{"formula": "ordered In0.5Al0.5P", "sg": "No. 122", "xc": "a search for surface states (r²SCAN)", "remark": "may differ on a face or cut of like energy", "calculated total in-gap energy width of surface states [eV]": 0.32, "calculated band gap narrowing due to occupied surface states [eV]": 0.00, "calculated extension of empty surface states into the gap from the conduction band edge [eV]": 0.32}
{"formula": "LiZnBeAlS4", "sg": "No. 7", "xc": "r²SCAN", "self-trapping energy E_ST of a hole [eV]": 0.16, "self-trapped hole level depth [eV]": 1.09}
{"formula": "BaCu2SiTe2Se2", "sg": "P3121", "xc": "r²SCAN+rVV10", "volume [Å^3/atom]": 26.7}
{"formula": "Re3MnIr4", "sg": "Pmma", "xc": "r²SCAN", "RMS Fermi velocity v_F,rms [10⁵ m/s]": 4.23, "plasma frequency along the a axis [eV]": 4.08, "plasma energy along the b direction [eV]": 4.99, "unscreened plasma frequency along c [eV]": 1.77}
{"formula": "CaAl4SnSi4O16", "sg": "No. 147", "xc": "r²SCAN+rVV10", "magnetic moment per atom [Bohr magnetons per atom]": 0.00}
{"formula": "La2ScRh4Al", "sg": "No. 139", "xc": "r²SCAN", "volume [Å^3/atom]": 18.5}
{"formula": "LuCo2Si2", "sg": "No. 139", "xc": "r²SCAN", "RMS Fermi velocity v_F,rms [10⁵ m/s]": 5.02, "plasma frequency along the a axis [eV]": 3.58, "plasma energy along the b direction [eV]": 3.58, "unscreened plasma frequency along c [eV]": 5.17}
{"formula": "Ta2ZnN", "sg": "No. 164", "xc": "r²SCAN", "ΔH_f [eV atom⁻¹]": -0.65}
{"formula": "LiAgZnGeS4", "sg": "No. 7", "xc": "HSE", "ΔH_f [eV atom⁻¹]": -0.76}
{"formula": "rock-salt TiN", "sg": "Fm-3m", "xc": "GGA-PBEsol", "elastic shear modulus [GPa]": 203, "tensile modulus [GPa]": 497, "observed": "shear modulus 192 GPa (cubic), Young's modulus 440 GPa"}
{"formula": "stannite CZTS", "xc": "HSE", "calculated minimum direct energy gap [eV]": 1.26, "calculated electronic band gap E_g with SOC included [eV]": 1.25, "volumetric mass density [g cm⁻³]": 4.52, "E_compound − E_competing phases [meV atom⁻¹]": -15, "observed": "density 4.54 g/cm³ (kesterite, powder, measured density, not X-ray, direct density measurement)"}
{"formula": "Ba4Ti3O10", "sg": "No. 64", "xc": "HSE", "calculated minimum direct energy gap [eV]": 4.23, "volumetric mass density [g cm⁻³]": 5.60, "E_compound − E_competing phases [meV atom⁻¹]": 11}
{"formula": "defect chalcopyrite HgGa2S4", "sg": "I-4", "xc": "r²SCAN", "hydrogenic donor binding energy [meV]": 26.4, "donor Bohr radius [angstrom]": 24.3, "ε_static (point-charge screening)": 11.2}
{"formula": "Co2VAl", "sg": "No. 225", "xc": "r²SCAN", "volume [Å^3/atom]": 11.7}
{"formula": "Al4Si3P8", "sg": "No. 156", "xc": "r²SCAN", "calculated energy band gap [eV]": 0.50}
{"formula": "Li6Mg5Ni14Cu4Bi16", "sg": "No. 166", "case": "(0001) facet", "xc": "r²SCAN", "E_ad (intact H2, r2SCAN) [eV]": -0.21}
{"formula": "Ca3Ga3Ge2SbO14", "sg": "No. 150", "case": "(20-21) facet", "xc": "GGA-PBEsol", "remark": "may be polar", "γ_surf [J/m^2]": 1.17}
{"formula": "Mg2GeSeBrCl3", "sg": "No. 164", "xc": "r²SCAN", "bulk modulus [GPa]": 15}
{"formula": "Ba2AgAsS", "sg": "No. 194", "xc": "r²SCAN+rVV10", "ΔH_f [eV atom⁻¹]": -1.54}
{"formula": "TiGe2Si9N16", "sg": "No. 6", "xc": "r²SCAN", "ΔH_f [eV atom⁻¹]": -1.09}
{"formula": "CaTi2O5", "sg": "Pmmn", "xc": "HSE", "calculated energy band gap [eV]": 4.91}
{"formula": "YBiSc2(BO3)4", "sg": "No. 1", "xc": "HSEsol", "calculated energy band gap [eV]": 5.45}
{"formula": "Ba5AcZn2Ta4O18", "sg": "No. 10", "xc": "r²SCAN", "magnetic moment per atom [Bohr magnetons per atom]": 0.00}
{"formula": "Sr16CuCo7Mo8O48", "sg": "No. 2", "xc": "r²SCAN+U", "largest local moment [Bohr magnetons]": 2.61, "volume magnetization μ_0M [T]": 0.02, "energy change from FM to the most stable non-FM ordering [meV per magnetic atom]": -8}